DFT results

We ran LAK on Zr₂TiNbGe₂ [No. 115] and found that its density of states N(E) averaged over approximately EF ± 0.2 eV is 0.519 states/eV per atom.
When chalcopyrite CdSiAs₂ [No. 122] is calculated with r²SCAN, the bulk modulus is 69 GPa.
When LaTi₂Co₂ [No. 69] is calculated with PBEsol+DMFT, the theoretical energy gap is 0.00 eV.
We ran r²SCAN on PtPd2 [Cmcm] and found that its lowest optical-branch frequency at the BZ center (negative for an imaginary mode) is 105.1 cm-1.
When HfPdCuSi₂ [No. 119] is calculated with r²SCAN, the out-of-plane (c-axis) ρλ product is 15.42 10⁻¹⁶ Ω m².
We ran r²SCAN on Fr2CsH3 [I4/mmm] and found that its static dielectric constant κ is 9.8.
We ran r²SCAN on TiWSi₄ [No. 22] and found that its enthalpy of formation is -0.40 eV per atom.
We ran MS-B86bl on Mn₂AuGe [No. 123] and found that its mean atomic volume is 15.9 Å³ per atom.
We ran HSEsol on L12 CoPd₃ and found that its mean atomic volume is 14.1 Å³ per atom.
When In₄NSb₃ [No. 160] is calculated with LDA, the density of states N(E) averaged over approximately EF ± 0.2 eV is 0.186 states/eV per atom.
We ran AM05 on MgHfO₃ [No. 148] and found that its mean atomic volume is 11.4 Å³ per atom.
We ran r²SCAN on BaSr₃Zn₄In₄ [No. 6] and found that its mean atomic volume is 27.4 Å³ per atom.
When Pd₂RhAl [No. 123] is calculated with GGA-PBEsol, the Debye temperature (elastic) is 373.6 K.
When TiNb₂WN₄ [No. 156] is calculated with GGA-PBEsol, the density of states N(E) averaged over approximately EF ± 0.2 eV is 0.286 states/eV per atom, the Voigt–Reuss–Hill shear modulus is 221.4 GPa, the Hill Young's modulus EH is 544.8 GPa, the elastic stiffness coefficient c11 is 613.0 GPa, the elastic stiffness coefficient c12 is 218.5 GPa and the elastic stiffness coefficient c13 is 149.2 GPa.
When TiMoRu₃Ir₃ [No. 99] is calculated with r²SCAN, the theoretical energy gap is 0.00 eV.
We ran GGA-PBEsol on ordered Mg₀.₂₅Hg₀.₇₅S [No. 121] and found that its Debye temperature (elastic) is 183.7 K.